DFT results

HfSiC2 (space group P3m1, trigonal)
functional: DFT (r2SCAN)
c33: 359.8 GPa
c44: 21.44 GPa
ν (Hill average): 0.352

2H delafossite CuInO2
functional: r2SCAN+D4
c33: 357.7 GPa
c44: 17.98 GPa
ν (Hill average): 0.374
speed of sound (longitudinal, polycrystalline): 5.513 km/s
shear sound speed (polycrystalline): 2.473 km/s
elastic-constant Debye temperature TD: 348.2 K